Computed values

compound & symmetry & system & method & electron affinity χ [eV] \\
\hline
PbBr2 & Cmce & sheet, 4 layers & rev-vdW-DF2 & 4.5 \\